First-principles data

SbI3Cl6 in C2/m, temperature: 300, doping: 20 | r²SCAN with spin-orbit coupling | electron conductivity effective mass m*_c (n = 10²⁰ cm⁻³, T = 300 K) 3.49 mₑ | maximum n-type power factor at 300 K (τ = 10 fs) 4.6 μW/(cm K²) | best-axis power factor S²σ at optimal electron doping at 300 K for a relaxation time of 10 fs 8.5 μW/(cm K²) | transport effective mass of holes for p = 10²⁰ cm⁻³ at 300 K 26.12 mₑ | peak thermoelectric power factor (PF) for holes at 300 K with a constant relaxation time of 10 fs 0.9 μW/(cm K²) | best-axis power factor S²σ at optimal hole doping at 300 K for a relaxation time of 10 fs 2.3 μW/(cm K²)
LiCaSb in No. 62, temperature: 300, doping: 20 | DFT-r2SCAN | electron conductivity effective mass m*_c (n = 10²⁰ cm⁻³, T = 300 K) 0.52 mₑ | complexity factor (n-type, 10²⁰ carriers/cm³, 300 K) 4.3 | best-axis power factor S²σ at optimal electron doping at 300 K for a relaxation time of 10 fs 19.1 μW/(cm K²) | transport effective mass of holes for p = 10²⁰ cm⁻³ at 300 K 0.40 mₑ | Fermi surface complexity factor at 300 K for a hole concentration of 10²⁰ cm⁻³ 1.2 | best-axis power factor S²σ at optimal hole doping at 300 K for a relaxation time of 10 fs 3.5 μW/(cm K²)
Sr₃AsCl₃ in No. 221, temperature: 300, doping: 20 | r²SCAN with spin-orbit coupling | electron conductivity effective mass m*_c (n = 10²⁰ cm⁻³, T = 300 K) 0.52 mₑ | maximum n-type power factor at 300 K (τ = 10 fs) 11.5 μW/(cm K²) | best-axis power factor S²σ at optimal electron doping at 300 K for a relaxation time of 10 fs 11.5 μW/(cm K²) | transport effective mass of holes for p = 10²⁰ cm⁻³ at 300 K 0.60 mₑ | peak thermoelectric power factor (PF) for holes at 300 K with a constant relaxation time of 10 fs 5.5 μW/(cm K²) | best-axis power factor S²σ at optimal hole doping at 300 K for a relaxation time of 10 fs 5.5 μW/(cm K²)
RaBa2Sb2 in P-3m1, temperature: 300, doping: 20 | r²SCAN with spin-orbit coupling | electron conductivity effective mass m*_c (n = 10²⁰ cm⁻³, T = 300 K) 0.44 mₑ | maximum n-type power factor at 300 K (τ = 10 fs) 5.0 μW/(cm K²) | best-axis power factor S²σ at optimal electron doping at 300 K for a relaxation time of 10 fs 5.2 μW/(cm K²) | transport effective mass of holes for p = 10²⁰ cm⁻³ at 300 K 0.52 mₑ | peak thermoelectric power factor (PF) for holes at 300 K with a constant relaxation time of 10 fs 3.8 μW/(cm K²) | best-axis power factor S²σ at optimal hole doping at 300 K for a relaxation time of 10 fs 9.4 μW/(cm K²)
TlCuSb₂Te₄ in No. 36, temperature: 300, doping: 20 | DFT-r2SCAN | electron conductivity effective mass m*_c (n = 10²⁰ cm⁻³, T = 300 K) 0.32 mₑ | complexity factor (n-type, 10²⁰ carriers/cm³, 300 K) 2.6 | best-axis power factor S²σ at optimal electron doping at 300 K for a relaxation time of 10 fs 11.2 μW/(cm K²) | transport effective mass of holes for p = 10²⁰ cm⁻³ at 300 K 0.85 mₑ | Fermi surface complexity factor at 300 K for a hole concentration of 10²⁰ cm⁻³ 2.4 | best-axis power factor S²σ at optimal hole doping at 300 K for a relaxation time of 10 fs 21.7 μW/(cm K²)
BaAg₄TeSe₂ in No. 63, temperature: 300, doping: 20 | r²SCAN with spin-orbit coupling | electron conductivity effective mass m*_c (n = 10²⁰ cm⁻³, T = 300 K) 0.26 mₑ | maximum n-type power factor at 300 K (τ = 10 fs) 1.1 μW/(cm K²) | best-axis power factor S²σ at optimal electron doping at 300 K for a relaxation time of 10 fs 1.6 μW/(cm K²) | transport effective mass of holes for p = 10²⁰ cm⁻³ at 300 K 0.45 mₑ | peak thermoelectric power factor (PF) for holes at 300 K with a constant relaxation time of 10 fs 3.8 μW/(cm K²) | best-axis power factor S²σ at optimal hole doping at 300 K for a relaxation time of 10 fs 7.9 μW/(cm K²)
LiCaBi in No. 189, temperature: 300, doping: 20 | DFT-r2SCAN | electron conductivity effective mass m*_c (n = 10²⁰ cm⁻³, T = 300 K) 0.33 mₑ | complexity factor (n-type, 10²⁰ carriers/cm³, 300 K) 1.8 | best-axis power factor S²σ at optimal electron doping at 300 K for a relaxation time of 10 fs 9.7 μW/(cm K²) | transport effective mass of holes for p = 10²⁰ cm⁻³ at 300 K 0.43 mₑ | Fermi surface complexity factor at 300 K for a hole concentration of 10²⁰ cm⁻³ 1.4 | best-axis power factor S²σ at optimal hole doping at 300 K for a relaxation time of 10 fs 3.9 μW/(cm K²)